First-principles data

formula, space group, case, theory, remark, mean electron mass [electron masses], expt.
beta-Si3N4, -, under uniaxial strain of -2.4% in the [0001] direction, GFN1-xTB (tight binding), -, 1.18, "Si3N4 (amorphous): electron mass 0.5 m_e (film, approximate value)"
CdAc2O4, I4/mmm, -, r2SCAN, -, 0.53, -
Sn3PtS7Te, R3m, under uniaxial strain of +2% in the [0001] direction, SCAN, -, 0.58, -
Sn3SiS4Se4, P2/m, -, HLE17, -, 0.49, -
Mg3ZnS4, P-43m, -, HSE06, -, 0.25, -
C4H6N6S3, C2/c, -, r2SCAN+D3(BJ), doubtful, 4.77, -
AsCl5, C2/m, under 2 GPa, HSE06+D3, -, 0.49, -
Cd3Be5S4Se4, P3m1, -, PBEsol, -, 0.21, -
β-Li3N, -, -, PBEsol, -, 0.33, -
ScSb3Se4Te2, Cm, "-3% uniaxial strain along [010], other dimensions held", r2SCAN+D3(BJ), -, 0.33, -
C6H4S4, P21/c, at 1.5 GPa, PBEsol+D3(BJ), doubtful, 1.21, -
Ga2Ge2O7, C2/c, -, mBJ, -, 0.40, -
CuCd2GaS4, I-42m, -, GLLB-SC, -, 0.17, -
SrGaBO4, Pnma, -, revTPSS, -, 0.41, -
Cd3Se2S, Pm, -, r2SCAN, -, 0.11, -
RhC6N6H3, P-31m, -, PBEsol, -, 2.02, -
SnTeS4, P2/m, -, rev-vdW-DF2, -, 0.37, -
C10H6As4Se4, Fmmm, -, SCAN+rVV10, -, 0.41, -
C3H9In, P42/n, under 3 GPa, mTASK, -, 1.36, -
Ba4Cu2S5O, C2/m, -, PBEsol, -, 0.34, -
AlSiO3, P-31m, "+1.5% biaxial strain in (0001), no Poisson relaxation", GLLB-SC, doubtful, 2.41, -
wurtzite-stannite Cu2ZnGeS4, -, -, PBEsol, -, 0.13, -
TiSSe, I212121, +2% uniaxial strain along [010], WC, -, 1.39, -
Ac2O3, P-3m1, under biaxial strain of -2% in the (0001) plane, PBEsol, -, 0.31, -